{"compound": "Au₂SiTe₄", "space_group": "I4̄2m, no. 121", "method": "r2SCAN+rVV10", "absorption cross section per unit volume of a small sphere in water from 400 to 700 nm [μm²/μm³]": 13, "absorption cross section per unit volume of a small sphere in water from 700 to 1350 nm [μm²/μm³]": 15}
{"compound": "Ca₇Mg₃", "space_group": "C2/m, no. 12", "method": "r²SCAN", "absorption cross section per unit volume of a small sphere in water from 400 to 700 nm [μm²/μm³]": 61, "absorption cross section per unit volume of a small sphere in water from 700 to 1350 nm [μm²/μm³]": 4.5}
{"compound": "Ga₃Al₇", "space_group": "C2/m, no. 12", "method": "r²SCAN", "absorption cross section per unit volume of a small sphere in water from 400 to 700 nm [μm²/μm³]": 2.1, "absorption cross section per unit volume of a small sphere in water from 700 to 1350 nm [μm²/μm³]": 0.81}
{"compound": "CaThB₈", "space_group": "Cmmm, no. 65", "method": "r²SCAN", "absorption cross section per unit volume of a small sphere in water from 400 to 700 nm [μm²/μm³]": 17, "absorption cross section per unit volume of a small sphere in water from 700 to 1350 nm [μm²/μm³]": 11}